rev-vdW-DF2 + harmonic transition-state theory gives inward diffusion of H at the Mo(100) surface (1.3 H atoms/nm², from its most stable site up to 2.15 Å deep to that 2.15 to 4.3 Å deep, no tunneling) (remark: this method missed its lab check) a log₁₀(k/s⁻¹) at 200 °C of 9.3, a log₁₀(k/s⁻¹) at 300 °C of 10.0 and a log₁₀(k/s⁻¹) at 400 °C of 10.5. transition-state theory on r²SCAN+rVV10 predicts that the reaction Zr-O + NH3 → Zr-NH2 + H-O of one molecule with one Zr-O bond in ZrSiO4 (amorphous) (at one 1.98 Å bond picked for a low transition state, with the attacked Zr bonded to 6 O, and the leaving O to 2 Zr at an angle of 103° to the bond) (remark: not checked against measurements; a learned potential made the glass; other bonds change too; the search is unsure in glasses with a metal; the attacked bond doesn't fully break; no tunnelling or back reaction) has a log10 of the first-order rate constant in s⁻¹ at 400 °C for a molecule adjacent to the bond of 4.1, a log10 of the reaction rate per bond in s⁻¹ at 400 °C, in equilibrium with the gas at 1 bar of 4.0, a log10 of the first-order rate constant in s⁻¹ at 900 °C for a molecule adjacent to the bond of 7.8 and a log10 of the reaction rate per bond in s⁻¹ at 900 °C, in equilibrium with the gas at 1 bar of 5.2.